DFT results

low-density amorphous InGaZnO4 (5.53 g/cm³), O atom (bonded to 1 In, 1 Ga and 1 Zn; 2.83 Å from the defect) (the lower in coupling of 2 such) at an O vacancy holding two H (charge 0; as two H on metals; the missing O was bonded to 3 In and 1 Ga; nearest metals Ga at 1.9 Å, In at 2.3 Å, In at 2.4 Å, In at 2.8 Å and In at 3.6 Å) | DFT (r2SCAN) (remark: such values missed their lab check; a learned potential made the glass; includes a lasting rearrangement of the glass; the sign means little, as η is near 1) | ¹⁷O quadrupole coupling C_Q (eQV_zz/h): -4.83 MHz | quadrupole asymmetry parameter η: 0.96